Calculated properties

Formula	Space group	System	Method	Remark	Result
In2O3 in the amorphous state	-	O atom (bonded to 3 In; to 4 In without the defect; 3.74 Å from the defect) at interstitial H (charge -1; as a hydroxyl; nearest metals In at 2.6 Å, In at 2.7 Å, In at 2.8 Å, In at 2.9 Å and In at 2.9 Å)	r²SCAN	not checked against measurements; a learned potential made the glass; it may ionize in a larger cell; metals trap two of the electrons, and in HSE06 such forms are almost never as stable as charge +1; includes a lasting rearrangement of the glass; without the cell's charged background, about 0.2 eV higher per unit of positive charge; with the core hole its sign may differ	initial-state O 1s core-level binding energy shift relative to the O average in the defect-free film -0.03 eV; ΔEB(O 1s, initial state) with respect to the same site in the defect-free cell 0.06 eV
O2Sn	P4_2/mnm	glide by [001] on the (110) slip plane, d = 0.75 Å between the atomic planes on either side of the cut	r²SCAN	not checked against measurements	γ_usf with in-plane atomic positions held fixed and relaxation along the plane normal 2191 mJ/m²; fractional slip displacement at the energy maximum, relaxed only along the plane normal 0.5; τ_max (relaxed only along the normal) 23.98 GPa
amorphous mixed oxide of indium, gallium and zinc in the atomic proportions 2:1:3	-	O atom (of a hydroxyl; neighbours Zn at 1.98 Å (which has 4 O), In at 2.16 Å (5 O), Zn at 2.33 Å (4 O); H at 1.014 Å; 1.01 Å from the defect) at an O vacancy holding two H (charge +2; as one H on metal and a hydroxyl; the missing O was bonded to 1 In and 2 Zn; nearest metals Zn at 1.9 Å, In at 2.2 Å, Zn at 2.4 Å, In at 3.1 Å and Zn at 3.6 Å)	r²SCAN	such values missed their lab check; a learned potential made the glass	NQCC C_Q for ¹⁷O -3.65 MHz; EFG tensor asymmetry 0.65
gas-phase dissociative electron attachment e⁻ + AlH2(OMe) → AlH(OMe) + H⁻	-	-	ωB97M-V//ωB97X-D3(BJ)	not checked against measurements	0 K thermochemical threshold energy 2.88 eV
barium-doped Hf0.5Zr0.5O2 in the polar Pca2_1 phase, Ba on 6.25% of cation sites with compensating V_O on 3.12% of O sites	-	stress-free, one Hf15Zr15Ba2O62 SQS, monodomain, 1 = long axis, 3 = polarization direction with fluorite as the nonpolar reference	GGA-PBEsol	not checked against measurements	stiffness matrix element C11 335 GPa; stiffness matrix element C22 313 GPa; stiffness matrix element C33 325 GPa; stiffness matrix element C23 104 GPa; stiffness matrix element C13 102 GPa; stiffness matrix element C12 124 GPa
amorphous In-Ga-Zn oxide (In:Ga:Zn = 2:1:1)	-	O atom (bonded to 3 In and 1 Zn at 2.01 to 2.13 Å), defect-free, quenched sample 2	r²SCAN with semicore states	such values missed their lab check; a learned potential made the glass	NQCC C_Q for ¹⁷O -1.48 MHz
CHC(O)O* + O* → CC(O)O* + OH* step on the (10-15) surface of Ru	-	-	RPBE//rev-vdW-DF2	-	reaction barrier referenced to the separately adsorbed reactants 1.65 eV
short-circuited W(110)/Hf0.5Zr0.5O2(001)/W(110) capacitor with a polar Pca2_1 film	-	single-domain ordered-alloy slab with 8 cation planes, bcc tungsten strained to fit it, atomically abrupt interfaces, polarization measured from the cubic fluorite structure	PBEsol with a finer k-mesh on r²SCAN+rVV10 geometries	the same calculation in r2SCAN+rVV10 missed its lab check; includes any change in the interface's bonding	electron barrier with polarization pointing away from the electrode minus that with it pointing toward the electrode -0.23 eV
(101) surface of α-cristobalite SiO2 with a single-silanol density of 4.9 nm⁻²	-	etch step (*O)3GeF + HF(g) + H2O(g) → (*O)2GeF2 + *OH + H2O(g) (HF breaking the Ge-O back bond, with H2O as the proton's relay; Ge in place of the reacting Si atom), lateral cell size: 1.63 nm²	r²SCAN+rVV10	the saddle covers only a later part of the step	ZPE correction to the activation energy from the adsorbed state 0.04 eV; ΔZPE (separated reactants → TS) 0.23 eV
free pair of neutral phosphorus and rhodium atoms	-	lowest-lying state found, unrestricted orbitals	scalar-relativistic Hartree-Fock	unlike r2SCAN's	number of unpaired electrons (nα − nβ) at r = 1.4 Å 2; number of unpaired electrons (nα − nβ) at r = 1.5 Å 2; number of unpaired electrons (nα − nβ) at r = 1.6 Å 2; number of unpaired electrons (nα − nβ) at r = 1.8 Å 4; number of unpaired electrons (nα − nβ) at r = 2 Å 4
the first transition state in the aqueous cleavage of the Si-Si bond of Si(SiH3)F2-SiH3 (a cluster model of silicon) by water (helped by HF)	-	3 further explicit waters, etchant at 1 mol/L, associative path; at this point: Si-O forms and H transfer	B3LYP-D4/C-PCM	-	length of the Si–Si bond to the leaving group 2.351 Å; magnitude of the imaginary wavenumber 339 cm-1; incipient Si–O bond length 2.117 Å; angle between the forming bond and the leaving-group bond 86 °
gaseous AlH2(NH2)	-	name: amidodihydridoaluminium	binary-encounter-Bethe (BEB) theory on Hartree-Fock orbitals with an ωB97M-V threshold	not checked against measurements	maximum total ionisation cross section by electron impact 6.47 Å²; peak position of the electron-impact ionization cross section 65 eV
baddeleyite-type HfO2	-	tantalum substituting for hafnium (TaHf), charge -1, spin 1, about C1 symmetry, nucleus: O with 2 Hf at 2.00 to 2.07 Å and 1 Ta at 2.11 Å, 2.11 Å from the atom with the most spin	PBEsol on HSE06 geometries	-	¹⁷O A_iso 3.38 MHz; A_dip(¹⁷O) (A∥ = A_iso + 2A_dip) -1.51 MHz; e²qQ/h for ¹⁷O -1.61 MHz; net spin within the atom's Voronoi cell 0.082 electrons
InGaZnO4 in the amorphous state	-	O atom (neighbours Ga at 1.80 Å (which has 4 O), Ga at 1.88 Å (5 O), Zn at 1.92 Å (5 O)), non-defective cell, melt-quench realization 1, spectrum broadened by 1 eV, photon energies calibrated using the experimental ZnO peak	r²SCAN with a full core hole	not checked against measurements; a learned potential made the glass	X-ray absorption cross-section σ at O K-edge peak 1 of 3 0.94 Mb; X-ray absorption cross-section σ at the 2nd of 3 O K-edge peaks 1.07 Mb; σ_peak (O K-edge XAS, peak 3 of 3) 0.77 Mb
anatase (O2Ti)	-	nitrogen–fluorine complex (NO–FO), charge 0, atom: N with 3 Ti at 1.89 to 1.92 Å, part of the defect	r²SCAN ΔSCF	such values missed their lab check	N 1s binding energy minus that of nitrogen substituting for oxygen in charge state -1 0.12 eV; initial-state contribution to the N 1s core-level shift relative to substitutional N on the O site in charge state -1 0.12 eV; final-state screening term in ΔEB(N 1s) relative to N_O(q = -1) 0.00 eV
the gas-phase dissociative ionization e⁻ + PtBr(CO)2 → Pt(CO)2 + Br⁺ + 2 e⁻	-	-	CCSD(T)//ωB97X-D3(BJ)	not checked against measurements	0 K thermochemical threshold energy 13.18 eV